Simulation summary

ZrTa6B4C5 (space group R-3m) was studied in r2SCAN meta-GGA, where its magnetic moment per atom equals 0.00 μB/atom.